Calculated properties

VPtSi [Pnma] by PBEsol+SOC (remark: not the ground state) → total magnetic moment per atom 0.30 Bohr magnetons per atom